Within r²SCAN, Zn4Y8Ba5O21 [I4/m, No. 87] (calculated at 600 K) is found to have a κph ∥ a of 1.9 W/m·K, a κL along b of 1.9 W/m·K and a lattice part of the thermal conductivity along c of 2.2 W/m·K.
Within r²SCAN, Al3AgAs2Se2 [P-4m2, No. 115] (calculated at 300 K) is found to have a κph ∥ a of 3.5 W/m·K, a κL along b of 3.5 W/m·K and a lattice part of the thermal conductivity along c of 0.87 W/m·K.
Within r²SCAN, ZrMg2O4 [C2/m, No. 12] (calculated at 600 K) is found to have a κL of 6.1 W/m·K, an isotopically pure κph of 6.1 W/m·K, a κL at 100 nm grain size of 4.2 W/m·K, a phononic thermal diffusivity of 2.0 mm²/s, a heat capacity at constant volume (Cv) of 2.96 MJ/(m³ K) and a heat-capacity-weighted anharmonic linewidth (% of frequency) of 5.0.
Fe2SrO4 [P21/m, No. 11] (calculated at 600 K) was studied in r2SCAN+U, where its κph ∥ a equals 4.2 W/m·K, its κL along b equals 3.9 W/m·K and its lattice part of the thermal conductivity along c equals 2.9 W/m·K.
BeZnTe2 [P-4m2, No. 115] (calculated at 600 K) was studied in r2SCAN+rVV10, where its κL equals 9.4 W/m·K, its isotopically pure κph equals 9.7 W/m·K, its κL at 100 nm grain size equals 5.4 W/m·K, its phononic thermal diffusivity equals 5.8 mm²/s, its heat capacity at constant volume (Cv) equals 1.60 MJ/(m³ K) and its heat-capacity-weighted anharmonic linewidth (% of frequency) equals 1.5.
Within r²SCAN, In8PtO8 [Fm-3m, No. 225] (calculated at 600 K) is found to have a κL of 5.6 W/m·K, an isotopically pure κph of 5.6 W/m·K, a κL at 100 nm grain size of 3.4 W/m·K, a phononic thermal diffusivity of 2.2 mm²/s, a heat capacity at constant volume (Cv) of 2.49 MJ/(m³ K) and a heat-capacity-weighted anharmonic linewidth (% of frequency) of 4.1.
Within r²SCAN, SrSbO2Cl [Cmcm, No. 63] (calculated at 600 K) is found to have a κph ∥ a of 1.8 W/m·K, a κL along b of 0.87 W/m·K and a lattice part of the thermal conductivity along c of 4.3 W/m·K.
Within r²SCAN, Zr2Pt2AlSb [I-42d] (at 300 K) is found to have a κph ∥ a of 12 W/m·K, a κL along b of 12 W/m·K and a lattice part of the thermal conductivity along c of 12 W/m·K.